Calculated properties

Task: estimate the SOGGA result for Sn replacing Nb (site 2 of 5) in titanium niobium aluminum carbide TiNb₅Al₂C₄ [P3m1] (substituted fraction x = 1/20) (remark: doubtful: it includes the strain energy of another functional's geometry).
Answer: substitutional energy 3.88 eV